Computed values

Q: What does HSE06 give for F on O's site next to a vacancy of O in HfO2 (Pca21) (charge 0, spin 1/2, on the O site with 3 Hf at a mean 2.10 Å and the O site with 4 Hf at a mean 2.18 Å, about C1 symmetry, nucleus: Hf with 6 O at 2.06 to 2.22 Å, 3.25 Å from the atom with the most spin) (remark: hardly checked against measurements for such a metal; the electron may be partly the host's own; the orbital term is left out, and may be large; the isotropic part lacks core polarization)?
A: The ¹⁷⁷Hf Fermi contact hyperfine interaction is -5.16 MHz and the dipolar ¹⁷⁷Hf hyperfine coupling constant T (A∥ = a_iso + 2T) is 5.57 MHz.

Q: What does DD-PBE0 on HSE06 geometries give for Ag on Hf's site in HfZrO4 (Pc) (polar orthorhombic phase, Hf and Zr in alternate (001) planes, charge 0, spin 1/2, about C1 symmetry, nucleus: Hf with 8 O at 2.04 to 2.69 Å, 2.69 Å from the atom with the most spin) (remark: hardly checked against measurements for such a metal; the isotropic part lacks core polarization)?
A: The ¹⁷⁷Hf Fermi contact hyperfine interaction is -8.44 MHz and the dipolar ¹⁷⁷Hf hyperfine coupling constant T (A∥ = a_iso + 2T) is -0.40 MHz.

Q: What does DD-PBE0 on HSE06 geometries give for the vacancy–Si complex (v_Hf–Si_Hf) in zircon-type hafnium silicate (charge 0, spin 1, about C1 symmetry, nucleus: Hf with 8 O at 1.99 to 2.37 Å, 2.37 Å from the atom with the most spin) (remark: the isotropic part lacks core polarization)?
A: The ¹⁷⁷Hf Fermi contact hyperfine interaction is -5.79 MHz and the dipolar ¹⁷⁷Hf hyperfine coupling constant T (A∥ = a_iso + 2T) is -0.25 MHz.